Calculated properties

At the PBEsol level, ordered Cs0.5Rb0.5SnI3 (P4/mmm, #123) shows a density of 4.340 g/cm³, a mean distance to the nearest neighbour of 3.328 Å, a lattice constant a of 6.152 Å, a lattice constant c of 12.30 Å and a mean distance from the Sn site to its 6 nearest neighbours of 3.076 Å.

According to PBEsol, CaPt5 (P6/mmm, #191) has a formation energy of -0.49 eV/atom.

At the PET-MAD-S 1.6 (machine-learned potential) level, Ti4VC2N3 (R3m) shows a volume of 9.6 Å³/atom.

At the MACE-MPA-0 (machine-learned potential) level, FeNiB2 (P21/m) (+0.75% uniaxial strain along [100]) shows a volume of 7.9 Å³/atom.